| Formula | Case | Functional | Smallest Cl–Sn–O valence angle [deg] | Largest Cl–Sn–O bond angle [deg] | θ(O–Sn–O) [deg] |
|---|---|---|---|---|---|
| gaseous SnCl3(O2CH) | name: trichloro(formato)tin | ωB97X-D3(BJ) | 89 | 154 | 59 |